Crystal	Symmetry	Method	Result
NbRu	P4/mmm	a learned potential, harmonic, on a structure that the potential relaxed and DFT didn't	wavenumber of the lowest-lying q = 0 optical phonon computed with an ML potential (negative for an unstable mode) 157 cm^-1; ω_max(Γ) (MLIP, no LO-TO splitting) 169 cm^-1; lowest cell-doubling zone-boundary phonon frequency (MLIP, imaginary modes shown as negative) -141 cm^-1; imaginary soft-mode frequency from an ML potential (most negative value, 0 if none) -161 cm^-1; highest phonon frequency from a machine-learned interatomic potential 249 cm^-1
Sb₂O₃	Iba2	DFT (r2SCAN)	conduction-band density of states effective mass 0.57 m₀; smallest principal value of the conduction-band effective mass tensor 0.50 m₀; heaviest principal electron mass 0.67 m₀; energy separation to the next conduction band at the CBM 1.13 eV; hole density-of-states effective mass 1.11 m₀; hole effective mass in the lightest direction 0.98 m₀
W₂CaO₆	Pmn2₁	DFT (r2SCAN)	formation energy -2.55 eV per atom
spinel In₂MgO₄	Fd3̄m	DFT (r2SCAN)	mean atomic volume 12.8 Å^3/atom